{"formula": "an O vacancy with added N near the interface of amorphous HfO2 on amorphous SiO2", "case": "2.0 Å into the amorphous HfO2 from interface 1", "xc": "HSE06", "remark": "one site in one model; a metastable level; this method missed its lab check", "ε(+2/+1) − E_VBM, a-HfO2 [eV]": 1.52, "ε(+1/0) − E_VBM, a-HfO2 [eV]": 1.83, "ε(0/-1) − E_VBM, a-HfO2 [eV]": 1.18}